DFT results

| Compound | Case | Method | Remark | Result |
|---|---|---|---|---|
| cleavage of the Si–O bond by aqueous HF2⁻ in the Si(OH)F2-OSiH3 cluster model of SiO2 | 1 M etchant, 6 more waters treated explicitly, associative channel | LC-ωPBE-D3(BJ)/SMD//B3LYP-D4 | this method missed its lab check | relative Gibbs energy of TS4 (Si-O bond breaking, 25 °C, separated reactants set to zero) 15.3 kJ/mol; product-complex free energy at 25 °C, referenced to the free reactants -9.5 kJ/mol |
| H3PO4-assisted hydrolysis of the Si–N bond in the silicon nitride cluster model Si(NH2)(OH)2-N(SiH3)2 in aqueous solution | 1 M etchant, 3 more waters treated explicitly, associative channel | ωB97M-V/C-PCM//B3LYP-D4 | this method missed its lab check | relative Gibbs energy of TS4 (Si-N bond breaking, 25 °C, separated reactants set to zero) 0.0 kJ/mol; product-complex free energy at 25 °C, referenced to the free reactants -26.3 kJ/mol |
| H2SO4-mediated Si–O bond hydrolysis in SiF3–OSiH3 (SiO2 cluster model) in water | 3 additional explicit water molecules, 1 M preassociated etchant, associative pathway | ωB97M-V/SMD//B3LYP-D4 | this method missed its lab check; no saddle was found, so a constrained structure stands in for it | relative Gibbs energy of TS4 (Si-O bond breaking, 25 °C, separated reactants set to zero) 44.9 kJ/mol |
| the aqueous cleavage of the Si-N bond of Si(NH2)3-NH2 (a cluster model of silicon nitride) by H3PO4 with H3O⁺ | 3 further explicit waters, etchant at 1 mol/L, its parts already together, associative path | PBE0-D3(BJ)/SMD//B3LYP-D4 | this method missed its lab check; in ωB97M-V/SMD it lies below a neighboring minimum, so is no barrier from that side | relative Gibbs energy of TS4 (2 H transfers, 25 °C, separated reactants taken as zero) -149.2 kJ/mol |
| the aqueous cleavage of the Si-N bond of SiF3-N(SiH3)2 (a cluster model of silicon nitride) by HF2⁻ | 3 further explicit waters, etchant at 1 mol/L, associative path | ωB97M-V/SMD//B3LYP-D4 | this method missed its lab check | relative Gibbs energy of TS4 (Si-N bond breaking, 25 °C, separated reactants set to zero) -54.0 kJ/mol; product-complex free energy at 25 °C, referenced to the free reactants -79.3 kJ/mol |
| aqueous reaction Si(OH)3-NH2 + F⁻ (Si–N cleavage, SiN_x cluster model) | 1 M etchant, 2 more waters treated explicitly, associative channel | ωB97M-V/C-PCM//B3LYP-D4 | this method missed its lab check | relative Gibbs energy of TS4 (Si-N bond breaking, 25 °C, separated reactants set to zero) 15.1 kJ/mol; product-complex free energy at 25 °C, referenced to the free reactants -14.6 kJ/mol |
| aqueous cleavage of the Si-N bond of Si(SiH3)(NH2)2-NHSiH3 (a cluster model of silicon-rich nitride) by water | associative route in pure H₂O, 3 explicit waters in addition to the reactants | ωB97M-V/C-PCM//B3LYP-D4 | this method missed its lab check | relative Gibbs energy of TS4 (Si-N bond breaking, 25 °C, separated reactants set to zero) 32.2 kJ/mol; product-complex free energy at 25 °C, referenced to the free reactants -25.5 kJ/mol |
| wet-etch step in which HF in water breaks the Si-O bond of SiF3-OGe(OH)3 (cluster model of the oxide formed on SiGe) | 1 M etchant, 3 more waters treated explicitly, associative channel | ωB97M-V/SMD//B3LYP-D4 | this method missed its lab check; in ωB97M-V/SMD it lies below a neighboring minimum, so is no barrier from that side | Gibbs free energy change at 25 °C from the separated reactants to transition state 4 (H-transfer step) 8.0 kJ/mol |
| Si–Si oxidation by HO2⁻(aq) in silicon modeled as the SiH(SiH3)F-SiH3 cluster | stepwise oxidative pathway, 1 M etchant, 3 added explicit waters | ωB97M-V/SMD//B3LYP-D4 | this method missed its lab check | Gibbs energy of the fourth transition state relative to the separated reactants (Si-O forms, Si-Si breaks, O-O breaks and H transfer, 25 °C) -3.9 kJ/mol; product-complex free energy at 25 °C, referenced to the free reactants -554.9 kJ/mol |
| Si–O bond cleavage in SiF3-OSiH3 (SiO2 cluster model) by HF with H3PO4 in aqueous solution | 3 additional explicit water molecules, 1 M preassociated etchant, associative pathway | ωB97M-V/SMD//B3LYP-D4 | this method missed its lab check | free energy of the fourth transition state (Si–O bond breaking with hydrogen transfer) with respect to the isolated reactants at 25 °C 30.1 kJ/mol; product-complex free energy at 25 °C, referenced to the free reactants 19.4 kJ/mol |
| the aqueous cleavage of the Si-N bond of Si(NH2)2F-N(SiH3)2 (a cluster model of silicon nitride) by water (helped by H3PO4) | 3 further explicit waters, etchant at 1 mol/L, associative path | r2SCAN-D4/SMD//B3LYP-D4 | this method missed its lab check | ΔG(TS4) vs. separated reactants (Si-O formation, 25 °C) -35.4 kJ/mol; Gibbs free energy of the fourth intermediate (adduct) relative to the separated reactants at 25 °C -53.4 kJ/mol; relative free energy ΔG of the adduct IM5 at 25 °C (separated reactants taken as zero) -60.2 kJ/mol; Gibbs energy of the sixth transition state relative to the separated reactants (H transfer, 25 °C) -37.6 kJ/mol; free energy of the sixth intermediate, an adduct, with respect to the isolated reactants at 25 °C -51.2 kJ/mol; Gibbs energy of the seventh transition state relative to the separated reactants (Si-N breaks, 25 °C) -35.5 kJ/mol |
| aqueous-phase hydrolysis of the Si-O linkage by water in the SiF3-OSi(OH)3 cluster representing SiO2 | associative route in pure H₂O, 3 explicit waters in addition to the reactants | DLPNO-CCSD(T)/CBS//B3LYP-D4 plus ωB97M-V/SMD solvation | this method missed its lab check | relative Gibbs energy of TS4 (Si-O bond breaking, 25 °C, separated reactants set to zero) 35.7 kJ/mol; product-complex free energy at 25 °C, referenced to the free reactants 24.9 kJ/mol |
| cleavage of the Ge–Sn bond by aqueous OH⁻ in the GeF3-SnH3 cluster model of GeSn | 1 M etchant, 3 more waters treated explicitly, associative channel | ωB97M-V/C-PCM//B3LYP-D4 | this method missed its lab check | Gibbs free energy change at 25 °C from the separated reactants to transition state 4 (H-transfer step) 17.6 kJ/mol; product-complex free energy at 25 °C, referenced to the free reactants -75.7 kJ/mol |
| the aqueous cleavage of the Si-N bond of Si(NH2)2F-NHSiH3 (a cluster model of silicon nitride) by F⁻ | 4 further explicit waters, etchant at 1 mol/L, associative path | ωB97M-V/SMD//B3LYP-D4 | this method missed its lab check; in ωB97M-V/SMD it lies below a neighboring minimum, so is no barrier from that side | Gibbs free energy change at 25 °C from the separated reactants to transition state 4 (H-transfer step) 39.3 kJ/mol |
| HF-induced Si–N scission of Si(OSiH3)(NH2)2-NHSiH3 (SiON cluster model) in water | 1 M etchant, 3 more waters treated explicitly, associative channel | LC-ωPBE-D3(BJ)/SMD//B3LYP-D4 | this method missed its lab check | Gibbs free energy change at 25 °C from the separated reactants to transition state 4 (H-transfer step) -20.6 kJ/mol; Gibbs free energy of the fourth intermediate (adduct) relative to the separated reactants at 25 °C -25.6 kJ/mol; Gibbs free energy of the fifth transition state (Si–N bond cleavage) relative to the separated reactants at 25 °C -14.9 kJ/mol; product-complex free energy at 25 °C, referenced to the free reactants -95.3 kJ/mol |
| HF-induced Si–O scission of SiF3-OSi(NH2)3 (SiON cluster model) in water | 1 M etchant, 3 more waters treated explicitly, associative channel | LC-ωPBE-D3(BJ)/SMD//B3LYP-D4 | this method missed its lab check | Gibbs free energy change at 25 °C from the separated reactants to transition state 4 (H-transfer step) -15.8 kJ/mol; Gibbs free energy of the fourth intermediate (adduct) relative to the separated reactants at 25 °C -21.0 kJ/mol; Gibbs free energy of the fifth transition state (Si–O bond cleavage) relative to the separated reactants at 25 °C -17.0 kJ/mol; product-complex free energy at 25 °C, referenced to the free reactants -39.9 kJ/mol |
| the aqueous cleavage of the Si-N bond of Si(NH2)2(OH)-NHSiH3 (a cluster model of silicon nitride) by acetic acid | 3 further explicit waters, etchant at 1 mol/L, associative path | ωB97M-V/C-PCM//B3LYP-D4 | this method missed its lab check | ΔG(TS4) vs. separated reactants (Si-O formation, 25 °C) 15.8 kJ/mol; Gibbs free energy of the fourth intermediate (adduct) relative to the separated reactants at 25 °C -11.9 kJ/mol; ΔG(TS5) vs. separated reactants (H transfer, 25 °C) 26.9 kJ/mol; relative free energy ΔG of the adduct IM5 at 25 °C (separated reactants taken as zero) 25.9 kJ/mol; Gibbs energy of the sixth transition state relative to the separated reactants (H transfer, 25 °C) 33.9 kJ/mol; free energy of the sixth intermediate, an adduct, with respect to the isolated reactants at 25 °C 22.5 kJ/mol |
| Si-N bond scission by aqueous HF in Si(NH2)3-NHSiF3 (a model cluster for Si3N4) | 1 M etchant, 3 more waters treated explicitly, associative channel | LC-ωPBE-D3(BJ)/SMD//B3LYP-D4 | this method missed its lab check | relative Gibbs energy of TS4 (Si-N bond breaking, 25 °C, separated reactants set to zero) 18.9 kJ/mol; product-complex free energy at 25 °C, referenced to the free reactants -70.7 kJ/mol |
| Si–N bond cleavage by aqueous OH⁻ in the silicon nitride cluster model Si(OH)3-NH2 | 1 M etchant, 4 more waters treated explicitly, associative channel | ωB97M-V/C-PCM//B3LYP-D4 | this method missed its lab check | relative Gibbs energy of TS4 (Si-N bond breaking, 25 °C, separated reactants set to zero) -2.2 kJ/mol; product-complex free energy at 25 °C, referenced to the free reactants -51.2 kJ/mol |
| H3PO4-assisted hydrolysis of the Si–N bond in the silicon nitride cluster model SiF3-NHSiH3 in aqueous solution | 1 M etchant, 3 more waters treated explicitly, associative channel | ωB97M-V/C-PCM//B3LYP-D4 | this method missed its lab check; in ωB97M-V/SMD it lies below a neighboring minimum, so is no barrier from that side | Gibbs free energy change at 25 °C from the separated reactants to transition state 4 (H-transfer step) -28.6 kJ/mol |
| aqueous cleavage of the Si-Si bond of Si(OSiH3)3-SiH3 (a cluster model of silicon under its native oxide) by water | associative route in pure H₂O, 3 explicit waters in addition to the reactants | ωB97M-V/C-PCM//B3LYP-D4 | this method missed its lab check; in ωB97M-V/SMD it lies below a neighboring minimum, so is no barrier from that side | relative Gibbs energy of TS4 (2 H transfers, 25 °C, separated reactants taken as zero) 89.2 kJ/mol |
| Si–C bond cleavage in Si(CH2SiH3)2(OH)-CH2SiH3 (SiC or SiCO cluster model) via acid hydrolysis with H3O⁺ in water | dissociative reaction path, 1 M etchant, 3 added explicit waters | ωB97M-V/SMD//B3LYP-D4 | this method missed its lab check; no saddle was found, so a constrained structure stands in for it; in ωB97M-V/SMD it lies below a neighboring minimum, so is no barrier from that side; probably too high, as the hydronium must stay beside the bond | Gibbs energy of the fourth transition state relative to the separated reactants (Si-O forms and H transfer, 25 °C) 110.7 kJ/mol |
| Si-N bond scission by aqueous H3PO4 in Si(NH2)2F-NHSiH3 (a model cluster for Si3N4) | 1 M etchant, 4 more waters treated explicitly, associative channel | PBE0-D3(BJ)/SMD//B3LYP-D4 | this method missed its lab check; in ωB97M-V/SMD it lies below a neighboring minimum, so is no barrier from that side | Gibbs free energy change at 25 °C from the separated reactants to transition state 4 (H-transfer step) -62.9 kJ/mol |
| aqueous cleavage of the Si-Ge bond of Si(OSiH3)3-GeH3 (a cluster model of SiGe under its native oxide) by F⁻ | 1 M etchant, 3 more waters treated explicitly, associative channel | LC-ωPBE-D3(BJ)/SMD//B3LYP-D4 | this method missed its lab check | Gibbs free energy change at 25 °C from the separated reactants to transition state 4 (H-transfer step) 59.0 kJ/mol; product-complex free energy at 25 °C, referenced to the free reactants -58.1 kJ/mol |
| aqueous cleavage of the B-N bond of B(NH2)(OH)-NHB(NH2)2 (a cluster model of boron nitride) by HF2⁻ | 1 M etchant, 3 more waters treated explicitly, associative channel | LC-ωPBE-D3(BJ)/SMD//B3LYP-D4 | this method missed its lab check | relative Gibbs energy of TS4 (B-N bond breaking, 25 °C, separated reactants set to zero) 39.2 kJ/mol; product-complex free energy at 25 °C, referenced to the free reactants -30.2 kJ/mol |
| Si-N bond-breaking reaction between the SiON model cluster Si(OSiH3)3-NHSiH3 and water in aqueous solution | associative route in pure H₂O, 3 explicit waters in addition to the reactants | r2SCAN-D4/SMD//B3LYP-D4 | this method missed its lab check | relative Gibbs energy of TS4 (Si-N bond breaking, 25 °C, separated reactants set to zero) 22.6 kJ/mol; product-complex free energy at 25 °C, referenced to the free reactants -9.9 kJ/mol |
| aqueous reaction Si(NH2)(OH)2-NHSiH3 + F⁻ (Si–N cleavage, SiN_x cluster model) | 1 M etchant, 3 more waters treated explicitly, associative channel | ωB97M-V/C-PCM//B3LYP-D4 | this method missed its lab check; in ωB97M-V/SMD it lies below a neighboring minimum, so is no barrier from that side | relative Gibbs energy of TS4 (Si-N bond breaking, 25 °C, separated reactants set to zero) 42.3 kJ/mol |
| silicon nitride wet-etch step in which aqueous H3O⁺ breaks the Si-N bond of the model cluster Si(NH2)2F-NHSiH3 by acid hydrolysis | 1 M etchant, 6 more waters treated explicitly, associative channel | r2SCAN-D4/SMD//B3LYP-D4 | this method missed its lab check | ΔG(TS4) vs. separated reactants (Si-O formation, 25 °C) -40.2 kJ/mol; Gibbs free energy of the fourth intermediate (adduct) relative to the separated reactants at 25 °C -65.9 kJ/mol; relative free energy ΔG of the adduct IM5 at 25 °C (separated reactants taken as zero) -50.4 kJ/mol; Gibbs energy of the sixth transition state relative to the separated reactants (2 H transfers, 25 °C) -47.9 kJ/mol; free energy of the sixth intermediate, an adduct, with respect to the isolated reactants at 25 °C -97.5 kJ/mol; Gibbs energy of the seventh transition state relative to the separated reactants (Si-N breaks, 25 °C) -78.3 kJ/mol |
| the aqueous cleavage of the Si-O bond of SiF3-OSi(OH)F2 (a cluster model of SiO2) by F⁻ | 3 further explicit waters, etchant at 1 mol/L, associative path | ωB97M-V/C-PCM//B3LYP-D4 | this method missed its lab check; the vibrations don't confirm a saddle | relative Gibbs energy of TS4 (Si-O bond breaking, 25 °C, separated reactants set to zero) -26.3 kJ/mol |
| the aqueous cleavage of the Ge-O bond of Ge(OH)2F-OGe(OH)3 (a cluster model of GeO2) by acid hydrolysis with H3O⁺ | 3 further explicit waters, etchant at 1 mol/L, associative path | ωB97M-V/C-PCM//B3LYP-D4 | this method missed its lab check; probably too high, as the hydronium must stay beside the bond | relative Gibbs energy of TS4 (Ge-O bond breaking, 25 °C, separated reactants set to zero) 61.0 kJ/mol; product-complex free energy at 25 °C, referenced to the free reactants 56.9 kJ/mol |
| cleavage of the Si–O bond by aqueous HF2⁻ in the SiF3-OSi(OH)3 cluster model of SiO2 | 1 M etchant, 3 more waters treated explicitly, associative channel | ωB97M-V/C-PCM//B3LYP-D4 | this method missed its lab check | relative Gibbs energy of TS4 (Si-O bond breaking, 25 °C, separated reactants set to zero) -26.3 kJ/mol; product-complex free energy at 25 °C, referenced to the free reactants -48.6 kJ/mol |
| splitting of TaO(OH)2-OTaO(OH)2 (Ta2O5 model cluster) at the Ta–O bond by H2O2 (its O–O bond remaining unbroken) under aqueous conditions | 3 extra explicit H2O, [etchant] = 1 M, incoming ligand coordinates to the metal first | LC-ωPBE-D3(BJ)/SMD//B3LYP-D4 | this method missed its lab check; includes the metal's uptake of water; the metal may hold too few waters; forms with a further bridge, which can be much lower, were left out | relative Gibbs energy of TS4 (2 H transfers, 25 °C, separated reactants taken as zero) -53.6 kJ/mol; Gibbs energy of the fourth intermediate relative to the separated reactants (with the bond whole and a new group other than water on the metal, 25 °C) -95.5 kJ/mol; Gibbs free energy of the fifth transition state (Ta–O bond cleavage) relative to the separated reactants at 25 °C -41.2 kJ/mol; product-complex free energy at 25 °C, referenced to the free reactants -56.0 kJ/mol |